Calculated properties

DFT (PBEsol) run on TiNbGe2Si2 (100) [C2], 8.5 Å film (remark: doubtful: the k-mesh, or the interpolation on it, may be too coarse) finished: density of states N(E) averaged over approximately EF ± 0.2 eV = 0.587 states/eV per atom
DFT (PBEsol) run on Mg2PtSi [P63/mmc] finished: density of states N(E) averaged over approximately EF ± 0.2 eV = 0.239 states/eV per atom
DFT (PBE) run on RuNiAl3 [I4mm], (100) surface, 10.7 Å film finished: density of states N(E) averaged over approximately EF ± 0.2 eV = 0.465 states/eV per atom
DFT (PBEsol) run on rutile VO2 (001) [P42/mnm], 5.6 Å film finished: density of states N(E) averaged over approximately EF ± 0.2 eV = 0.488 states/eV per atom, spin polarization near the Fermi level = 93.02 %, maximum local spin moment = 1.095 Bohr magnetons
DFT (r2SCAN) run on FeSe [P4/nmm], sheet, 3 layers (remark: doubtful) finished: density of states N(E) averaged over approximately EF ± 0.2 eV = 0.709 states/eV per atom
DFT (PBEsol) run on CoAuAgGa (110) [P4mm], 4.1 Å film finished: density of states N(E) averaged over approximately EF ± 0.2 eV = 0.993 states/eV per atom
r2SCAN+SOC run on face-centered cubic Pd (001), 13.7 Å film finished: density of states N(E) averaged over approximately EF ± 0.2 eV = 1.983 states/eV per atom
DFT (PBE) run on MoAs2 [C2/m], (100) surface, 7.9 Å film finished: density of states N(E) averaged over approximately EF ± 0.2 eV = 0.642 states/eV per atom
DFT (LDA) run on TiSSe [P63mc] finished: density of states N(E) averaged over approximately EF ± 0.2 eV = 0.283 states/eV per atom
LDA (VWN) run on 1T-FeCl2 [P-3m1], sheet, 2 layers finished: density of states N(E) averaged over approximately EF ± 0.2 eV = 0.829 states/eV per atom, spin polarization near the Fermi level = -100 %, maximum local spin moment = 3.493 Bohr magnetons
DFT (PBEsol) run on TaSi2, thin film exposing the (0001) face, about 9 Å thick, with Sn for the outermost Si finished: density of states N(E) averaged over approximately EF ± 0.2 eV = 0.677 states/eV per atom
DFT (r2SCAN) run on SrCu2Sb2 [P4/nmm], (100) surface, 6.8 Å film (remark: doubtful) finished: density of states N(E) averaged over approximately EF ± 0.2 eV = 0.359 states/eV per atom